DFT results

* RhNi6Au [P4/mmm]: r2SCAN (remark: doubtful: it includes the strain energy of another functional's geometry) formation enthalpy 0.05 eV atom⁻¹
* Ta4TiV3Fe4 [P2/m]: OFR2 formation enthalpy -0.18 eV atom⁻¹
* orthorhombic Hf₂ZrN [Cmmm, #65]: SCAN formation enthalpy -1.09 eV atom⁻¹
* orthorhombic Ba₂SnBi₂ [Immm, #71]: r2SCAN formation enthalpy -0.85 eV atom⁻¹
* HfFe4Co [F-43m]: r2SCAN formation enthalpy -0.06 eV atom⁻¹
* Ag2AlGaS4 [I-4]: r2SCAN formation enthalpy -0.78 eV atom⁻¹
* ScTi4Tl5 [P4/mmm]: TM (remark: doubtful: it includes the strain energy of another functional's geometry) formation enthalpy -0.04 eV atom⁻¹
* monoclinic WPO₄F [C2/c, #15]: PBEsol formation enthalpy -2.03 eV atom⁻¹
* monoclinic PtV₂SnS₈ [P2/m, #10]: r²SCAN+D3(BJ) formation enthalpy -0.73 eV atom⁻¹
* trigonal Y₃PBi₂ [P3̄m1, #164]: vdW-DF (remark: doubtful: it includes the strain energy of another functional's geometry) formation enthalpy -1.15 eV atom⁻¹
* orthorhombic TiNb₂TaSi₄ [Pmm2, #25]: PBEsol formation enthalpy -0.45 eV atom⁻¹
* trigonal SnZnTe₂ [P3m1, #156]: rev-vdW-DF2 formation enthalpy -0.22 eV atom⁻¹
* Al5PtNi2 [I4/mmm]: r2SCAN formation enthalpy -0.60 eV atom⁻¹
* orthorhombic LaCo₄Si [Cmmm, #65]: PBEsol formation enthalpy -0.28 eV atom⁻¹
* tetragonal SnHg₄S₂Te₃ [I4mm, #107]: PET-OMAD-S (machine-learned potential) formation enthalpy -0.10 eV atom⁻¹
* trigonal Ag₃RhCo₆ [P3m1, #156]: HSE06 (remark: doubtful) formation enthalpy 0.07 eV atom⁻¹
* YTiPt2 [P4/mmm]: PBEsol formation enthalpy -0.98 eV atom⁻¹
* rhombohedral FePdF₆ [R3̄, #148]: PBEsol formation enthalpy -1.65 eV atom⁻¹
* rhombohedral MgCd₃S₄ [R3m, #160]: PBEsol formation enthalpy -0.82 eV atom⁻¹
* rhombohedral BeZn₆Se₇ [R3m, #160]: r2SCAN formation enthalpy -0.84 eV atom⁻¹
* Zr3SnSi [Cmmm]: vdW-DF-cx (remark: doubtful: it includes the strain energy of another functional's geometry) formation enthalpy -0.74 eV atom⁻¹
* InGa4As3Sb2 [R3m]: PET-OMat-S (machine-learned potential) formation enthalpy -0.21 eV atom⁻¹
* HfPd9Si2 [P4/mmm]: PBEsol formation enthalpy -0.61 eV atom⁻¹
* monoclinic Al₃BNP₃ [Cm, #8]: PBEsol formation enthalpy -0.41 eV atom⁻¹